formula & system & theory & remark & result \\
\hline
α-cristobalite SiO2(101) surface with 4.9 single silanols/nm² & etch step (*O)3SiF + HF(g) → (*O)2SiF2 + *OH (HF breaking the Si-O back bond; biaxially strained by +2%), 1.70 nm² cell & transition-state theory on r2SCAN+rVV10 & this method missed its lab check on barriers; a higher saddle may lie on the way & log10 of the rate of crossing the barrier in s⁻¹ (from the gas at 1 Torr, per free site, 250 °C) -4.9; log10 of the rate of crossing the barrier in s⁻¹ (from the gas at 1 Torr, per free site, 600 °C) -1.9; log10 of the rate constant of crossing the barrier in s⁻¹ (from the adsorbed state, 25 °C) -12.1; log10 of the rate constant of crossing the barrier in s⁻¹ (from the adsorbed state, 250 °C) -1.5; log10 of the rate constant of crossing the barrier in s⁻¹ (from the adsorbed state, 600 °C) 4.1 \\
Ge(111), with one H on each top Ge atom & etch step (*Ge)GeH2Cl + H(g) → *Ge• + GeH3Cl(g) (H• breaking the last Ge-Ge back bond), 1.25 nm² cell & transition-state theory on HSE06-D3(BJ)//r2SCAN+rVV10 with a ωB97M-V cluster correction & r2SCAN+rVV10 missed its lab check on barriers; semilocal DFT tends to lower or remove radicals' barriers & log10 of the rate of crossing the barrier in s⁻¹ (from the gas at 1 Torr, per free site, 25 °C) -0.4; log10 of the rate of crossing the barrier in s⁻¹ (from the gas at 1 Torr, per free site, 250 °C) 2.0; log10 of the rate of crossing the barrier in s⁻¹ (from the gas at 1 Torr, per free site, 600 °C) 3.3 \\